Computed values

Task: estimate the PBE result for B substituting for C (site 4 of 6) in NbSi5C6 in P3m1 (1 in 24) (remark: doubtful: it includes the strain energy of another functional's geometry).
Answer: substitution energy E_sub 1.8 eV

Q: What does PET-OMAD-S (machine-learned potential) give for P substituting for Ge (7-fold site) in TaBGe2 in P3m1 (1 in 18)?
A: The substitution energy E_sub is -0.5 eV.

Q: What does r²SCAN give for Si substituting for Ga (site 3 of 3) in Ga3Al2As4Sb in Cm (1 in 9) (remark: doubtful: it includes the strain energy of another functional's geometry)?
A: The substitution energy E_sub is 1.5 eV.

Q: What does MACE-MPA-0 (machine-learned potential) give for Ba substituting for La in La2BiO2 in I4/mmm (1 in 10)?
A: The substitution energy E_sub is 1.6 eV.

Task: estimate the LDA result for Se substituting for N in Ga4PN3 in P-43m (1 in 12) (remark: doubtful).
Answer: substitution energy E_sub 0.6 eV

Task: estimate the PBE+D3(BJ) result for substitutional Nb on the W site (next to 3 S and 3 Se) in W₂SSe₃ in P3m1 (1 out of 8).
Answer: substitution energy E_sub -0.9 eV

Task: estimate the r²SCAN result for Al substituting for Zn (site 2 of 2) in MgZn2O3 in R3 (1 in 8).
Answer: substitution energy E_sub -2.3 eV

Task: estimate the PET-OMat-S (machine-learned potential) result for Cu substituting for Ni in CoNiSi4 in P4/mmm (1 in 4).
Answer: substitution energy E_sub 1.5 eV

Q: What does BLYP give for substitutional S on the O site (site 1 of 3) in HfTi₃O₈ in C222 (1 out of 24) (remark: doubtful: it includes the strain energy of another functional's geometry)?
A: The substitution energy E_sub is 4.2 eV.

Task: estimate the r²SCAN result for Cu substituting for Ni in TiNiSi4 in P4/mmm (1 in 4).
Answer: substitution energy E_sub 1.6 eV

Task: estimate the PBEsol result for substitutional Ge on the Al site in G-phase MnAl₁₂ (1 out of 24).
Answer: substitution energy E_sub 0.2 eV

Q: What does PBE give for substitutional Ge on the Si site in alpha-SrSi₂ (1 out of 16) (remark: doubtful: it includes the strain energy of another functional's geometry)?
A: The substitution energy E_sub is -0.1 eV.